DFT results

amorphous SiO<sub>2</sub> surface with 1.4 free OH/nm², etch step (*O)3SiF + HF(g) + NH3(g) → (*O)2SiF2 + *OH + NH3(g) (HF breaking the Si-O back bond, with NH3 as the proton's relay), attack on the 1.66 Å bond of the Si with pre-reaction bonds to F (1.58 Å) and O (1.62, 1.64, 1.66 Å), in a cell of 1.45 nm²; r2SCAN+rVV10 (remark: one patch of a glass that a learned potential made; one site of one small amorphous model; the surface is metastable, as it has a lower form); slab HOMO energy vs. vacuum before the reaction step -8.06 eV; E<sub>LUMO</sub> − E<sub>vac</sub> of the slab before reaction -2.29 eV